formula & space group & functional & formation energy [eV/atom] \\
\hline
orthorhombic SnPtSr & #62 & DFT (r2SCAN) & -0.9 \\
rhombohedral aluminum arsenite & #148 & r2SCAN+D4 & -2.3 \\
monoclinic Ta$_2$Te$_3$ & #12 & rev-vdW-DF2 & -0.3 \\
monoclinic Al$_{31}$Si$_{16}$SbTe$_{16}$ & #3 & HSEsol & -0.2 \\